At the r2SCAN level, Bi<sub>4</sub>Dy<sub>5</sub>Te [I4/m] (remark: 4f moments left out) shows a net magnetic moment μ of 0.00 Bohr magnetons per atom.

According to r2SCAN, Lu<sub>6</sub>Ge<sub>4</sub>O<sub>17</sub> [P2/c] has a net magnetic moment μ of 0.00 Bohr magnetons per atom.

At the r2SCAN level, Zn<sub>5</sub>RuY<sub>6</sub> [Cmmm] shows a net magnetic moment μ of 0.00 Bohr magnetons per atom.

According to r²SCAN+rVV10, InCdAgS<sub>3</sub> [C222<sub>1</sub>] has a net magnetic moment μ of 0.00 Bohr magnetons per atom.

According to r2SCAN, Ruddlesden-Popper Sr2HfO4 [I4/mmm] has a net magnetic moment μ of 0.00 Bohr magnetons per atom.

At the r2SCAN level, Mg<sub>6</sub>Ba<sub>2</sub>Ge<sub>3</sub> [P-62m] shows a net magnetic moment μ of 0.00 Bohr magnetons per atom.

According to r2SCAN, VCuO<sub>2</sub> [R-3m] (remark: the magnetic order is undecided) has a net magnetic moment μ of 0.00 Bohr magnetons per atom.

According to r2SCAN, Cu<sub>3</sub>Er<sub>2</sub>RbSe<sub>5</sub> [Cmcm] (remark: 4f moments left out) has a net magnetic moment μ of 0.00 Bohr magnetons per atom.

According to HSE06, layered perovskite MoSr<sub>2</sub>O<sub>4</sub> has a net magnetic moment μ of 0.00 Bohr magnetons per atom.

At the r²SCAN+rVV10 level, SrK<sub>4</sub>I<sub>6</sub> [R-3c] shows a net magnetic moment μ of 0.00 Bohr magnetons per atom.

According to HSE06, SrSm2Mo4O16 [C2/c] (remark: 4f moments left out) has a net magnetic moment μ of 0.00 Bohr magnetons per atom.

According to r²SCAN+rVV10, Ba<sub>6</sub>As<sub>3</sub>O<sub>2</sub> [I4/mmm] has a net magnetic moment μ of 0.00 Bohr magnetons per atom.

At the r2SCAN level, Ti4FeNi [F-43m] shows a net magnetic moment μ of 0.03 Bohr magnetons per atom.

At the r²SCAN+rVV10 level, Cd<sub>8</sub>Cu<sub>4</sub>Na [I4/mmm] shows a net magnetic moment μ of 0.00 Bohr magnetons per atom.

According to HSE06, Sr4Zr3O10 [Pbca] has a net magnetic moment μ of 0.00 Bohr magnetons per atom.

According to r²SCAN+rVV10, ReTaSi [P-62m] has a net magnetic moment μ of 0.00 Bohr magnetons per atom.

According to LDA, Nb3S2 [I4/mmm] has a net magnetic moment μ of 0.00 Bohr magnetons per atom.

According to r²SCANh, SnCd<sub>7</sub>Cu<sub>16</sub>Si<sub>8</sub>Se<sub>24</sub>S<sub>8</sub> [Cm] has a net magnetic moment μ of 0.00 Bohr magnetons per atom.

According to r2SCAN, Ca2Rh3In [R-3m] has a net magnetic moment μ of 0.00 Bohr magnetons per atom.

According to r2SCAN, ZrYO<sub>3</sub> [C2] has a net magnetic moment μ of 0.00 Bohr magnetons per atom.

According to r²SCAN+rVV10, GaSiO<sub>3</sub> [P4<sub>3</sub>2<sub>1</sub>2] has a net magnetic moment μ of 0.00 Bohr magnetons per atom.

At the r2SCAN level, Ti<sub>4</sub>CO [R-3m] shows a net magnetic moment μ of 0.00 Bohr magnetons per atom.

According to r²SCAN+U+rVV10, Ti<sub>7</sub>MnCaSr<sub>7</sub>O<sub>24</sub> [R3m] has a net magnetic moment μ of 0.00 Bohr magnetons per atom.

According to r²SCAN+rVV10, palladium(II) sulfite (PdSO<sub>3</sub>) [P2<sub>1</sub>/m] has a net magnetic moment μ of 0.00 Bohr magnetons per atom.

At the r²SCAN0 level, anhydrite (calcium sulphate) shows a net magnetic moment μ of 0.00 Bohr magnetons per atom.

According to r2SCAN, Pd7Te [Fm-3m] has a net magnetic moment μ of 0.00 Bohr magnetons per atom.

At the r2SCAN level, KCuZnTe2 [Pnma] shows a net magnetic moment μ of 0.00 Bohr magnetons per atom.

According to r²SCAN+rVV10, ZrSc<sub>3</sub>O [Cm] has a net magnetic moment μ of 0.00 Bohr magnetons per atom.

At the r²SCANh level, Al<sub>27</sub>Cu<sub>9</sub>As<sub>18</sub>Se<sub>17</sub>S [Pmm2] shows a net magnetic moment μ of 0.00 Bohr magnetons per atom.

At the r2SCAN level, BWO (Bi<sub>2</sub>WO<sub>6</sub>) [Aea2] shows a net magnetic moment μ of 0.00 Bohr magnetons per atom.

At the r2SCAN level, V<sub>24</sub>Al<sub>7</sub>SbO<sub>72</sub> [P-1] shows a net magnetic moment μ of 0.00 Bohr magnetons per atom.

According to r2SCAN, In<sub>2</sub>CoLa<sub>6</sub> [P-62m] has a net magnetic moment μ of 0.00 Bohr magnetons per atom.